Q: What does PBE give for MgAl (P2/m)?
A: The density of states within about 0.4 eV of the Fermi energy is 0.406 states/eV per atom.

Task: estimate the rev-vdW-DF2 result for a (010) slab of orthorhombic NbW₂Mo (#44) (6.8 Å thick film).
Answer: electron work function 4.9 eV

Q: What does RPBE give for the (100) surface of VNbO4 (P-421m) (7.1 Å film)?
A: The density of states within about 0.2 eV of the Fermi energy is 0.392 states/eV per atom, the spin polarization around the Fermi energy is 94.88 % and the max. atomic spin moment ms is 1.892 Bohr magnetons.

Q: What does MS2 give for substitutional titanium on the niobium site (Ti_Nb) in tetragonal HfTaNbC₃ (#107) (1 of 5 replaced)?
A: The density of states within about 0.4 eV of the Fermi energy is 0.296 states/eV per atom.

Q: What does PET-MAD-S 1.6 (machine-learned potential) give for hexagonal Au₂BiSn (#187)?
A: The cell volume per atom is 24 Å³ per atom.

Q: What does PBE give for neutral antisite lithium on the silicon sublattice (Li_Si) (next to 3 Li and 4 Si) in monoclinic Li₂ZnSi₃ (#8) (pure-element reservoirs, 24-atom supercell)?
A: The defect formation enthalpy ΔHf is 0.3 eV.

Task: estimate the LAK result for ZnPb (Pm-3m) (remark: doubtful).
Answer: density of states within about 0.4 eV of the Fermi energy 0.430 states/eV per atom

Task: estimate the MS2 result for the (11-20) surface of GaAlNP (P3m1) (8.6 Å film).
Answer: ionization potential (IP) 5.1 eV

Task: estimate the PBEsol result for a (010) slab of monoclinic IrAl₃ (#12) (5.8 Å thick film).
Answer: density of states within about 0.2 eV of the Fermi energy 0.447 states/eV per atom

Task: estimate the LDA result for a sheet of Sb2SeTe2 (R3m) (1 layer) (remark: doubtful).
Answer: ionization potential (IP) 5.2 eV

Task: estimate the PBE result for a (110) slab of tetragonal TiVMnFe (#99) (6.1 Å thick film) (remark: doubtful).
Answer: density of states within about 0.2 eV of the Fermi energy 1.286 states/eV per atom

Task: estimate the PET-MAD-S 1.6 (machine-learned potential) result for orthorhombic K₂AuSb (#63).
Answer: cell volume per atom 34 Å³ per atom

Q: What does PBE give for orthorhombic AgAuPb₈ (#21)?
A: The computed bandgap energy is 0.0 eV.

Task: estimate the HSE06 result for substitutional nickel on the aluminum site (Ni_Al) in monoclinic GaAlPSb (#8) ((101̄0) biaxial strain ε∥ = -1.5% (ordered-cell indexing), 1 of 9 sublattice sites) (remark: doubtful: the step to a band edge, which was taken from another method's bands, may not hold here).
Answer: computed max. energy gap near EF 0.438 eV

Task: estimate the PBE+D3(BJ) result for triclinic In₃GaSe₄ (#1).
Answer: crystallographic density Dx 6.070 g cm⁻³, average distance from each atom to its closest neighbor 2.595 Å, a-axis length 6.097 Å, b 6.098 Å, c lattice constant 6.112 Å and average distance from In to its 4 nearest neighbors 2.711 Å

Task: estimate the PBE+D4 result for monoclinic Hg₃O₂Cl₂ (#14).
Answer: computed Eg (direct) 0.350 eV

Q: What does PBE+D3 give for a (101̄0) slab of WZ indium(III) phosphide (14.4 Å thick film)?
A: The conduction band minimum below the vacuum level is 4.3 eV.
Measurements on InP (cubic, F-43m) find an electron affinity of 4.4 eV.

Task: estimate the PBEsol result for N substituting for O (site 4 of 5) in MgZn4O5 (R3m) (20% N).
Answer: computed E_LUMO − E_HOMO 0.000 eV

Q: What does LDA give for a (112̄0) slab of trigonal InAl₂N₃ (#156) (4.9 Å thick film)?
A: The computed bandgap energy is 0.8 eV.

Q: What does rev-vdW-DF2 give for a sheet of CdI2-type FeBr2 (P-3m1) (2 layers)?
A: The density of states within about 0.2 eV of the Fermi energy is 0.955 states/eV per atom, the spin polarization around the Fermi energy is -100 % and the max. atomic spin moment ms is 3.452 Bohr magnetons.

Task: estimate the PBE result for substitutional cesium on the barium site (Cs_Ba) in trigonal Ba₂SrZr₃O₉ (#164) (1 of 4 replaced).
Answer: a-axis length 5.986 Å, c lattice constant 7.307 Å, mean distance between the dopant and its 12 nearest neighbours 3.048 Å and lattice volume change on a per-atom basis 0.877 %

Q: What does PBEsol give for SnGeSi4O12 (C2)?
A: The cell volume per atom is 14 Å³ per atom.

Q: What does MACE-MPA-0 (machine-learned potential) give for neutral antisite selenium on the sulfur sublattice (Se_S) in trigonal HfSSe (#156) (pure-element reservoirs, 27-atom supercell) (remark: doubtful: it includes the strain energy of another functional's geometry)?
A: The defect formation enthalpy ΔHf is 0.4 eV.

Q: What does optB86b-vdW give for a thin film exposing the (111) face of W (tungsten) (approximately 7 Å thick, with Fe on the outermost W sites)?
A: The density of states within about 0.2 eV of the Fermi energy is 1.002 states/eV per atom, the spin polarization around the Fermi energy is -14.96 % and the max. atomic spin moment ms is 2.269 Bohr magnetons.